Calculated properties

1. InGa3SbAs3 [Pm]: PBEsol+D3(BJ) (remark: doubtful: it includes the strain energy of another functional's geometry) formation energy referenced to the Pm phases of InGa3Sb4 and InGa3As4 2.768 meV atom⁻¹